Computed values

compound & space group & theory & density [g/cm³] \\
\hline
Rb2FeCl5 & Cm, no. 8 & r2SCAN+U+rVV10 & 2.84 \\